Crystal & Case & Method & Remark & ⁷¹Ga quadrupolar coupling constant C_Q [MHz] \\
\hline
amorphous InGaZnO$_4$ & Ga atom (bonded to 4 O; 2.80 Å from the defect) at interstitial H (charge -1; as H on metal; nearest metals In at 2.1 Å, In at 2.1 Å, Zn at 2.7 Å, Ga at 2.7 Å and In at 2.7 Å) & HSE06 on r2SCAN geometries & such values missed their lab check; a learned potential made the glass; usually not the lowest form at this charge & -14.1 \\